Calculated properties

AuPt (R-3m, No. 166)
functional: DFT (r2SCAN)
imaginary part of the interband dielectric function at 0.5 eV: 93
imaginary part of the interband dielectric function at 0.75 eV: 73
imaginary part of the interband dielectric function at 1 eV: 50
imaginary part of the interband dielectric function at 1.25 eV: 29
imaginary part of the interband dielectric function at 1.5 eV: 25
imaginary part of the interband dielectric function at 2 eV: 16

Ag5AtF4 (C2/m, No. 12)
functional: DFT (r2SCAN)
imaginary part of the interband dielectric function at 0.5 eV: 1.9
imaginary part of the interband dielectric function at 0.75 eV: 1.2
imaginary part of the interband dielectric function at 1 eV: 1.1
imaginary part of the interband dielectric function at 1.25 eV: 1.5
imaginary part of the interband dielectric function at 1.5 eV: 1.4
imaginary part of the interband dielectric function at 2 eV: 1.8

AgAl3Zn6 (P-3m1, No. 164)
functional: DFT (r2SCAN)
imaginary part of the interband dielectric function at 0.5 eV: 98
imaginary part of the interband dielectric function at 0.75 eV: 92
imaginary part of the interband dielectric function at 1 eV: 77
imaginary part of the interband dielectric function at 1.25 eV: 62
imaginary part of the interband dielectric function at 1.5 eV: 51
imaginary part of the interband dielectric function at 2 eV: 24

Ag2AuS4Si (I-42m, No. 121)
functional: DFT (r2SCAN)
imaginary part of the interband dielectric function at 3 eV: 3.6
imaginary part of the interband dielectric function at 5 eV: 6.6